Simulation summary

Crystal & Space group & System & Functional & Remark & Change in fault energy per 1% of sites, estimated for a dilute random solid solution [mJ/m²] \\
\hline
titanium & P6$_{3}$/mmc, No. 194 & Cd solute atom at an Ti lattice site near the I2 SF on (0001) & r²SCAN & this method missed its lab check; this method probably overstates the magnetism & -26.2 \\